With r2SCAN+rVV10, against HSE06's band edges, we obtain for P on S's site in CdZn2Be2S5 in P1 a trap depth of the deepest defect level, relative to the nearest band edge of 1.29 eV, an acceptor charge transition level referenced to the VBM of 1.29 eV, a classical barrier for nonradiative carrier capture of 3.41 eV and an acceptor-related emission peak energy of 2.29 eV. Calculations on N on C's site in C in Immm with r2SCAN+rVV10, against HSE06's band edges yield a trap depth of the deepest defect level, relative to the nearest band edge of 0.57 eV and a dopant donor level below the CBM of 0.57 eV.